{"compound": "AlPO4 (aluminum orthophosphate)", "space_group": "P21, #4", "method": "HSE06", "calculated band gap [eV]": 7.33, "lab value": "AlPO4 (phase not stated): optical gap 8.1 eV"}
{"compound": "CuV2O6 (copper(II) metavanadate)", "space_group": "P-1, #2", "system": "uniaxial strain ε = -0.5% along [001]", "method": "HSEsol", "calculated band gap [eV]": 3.36}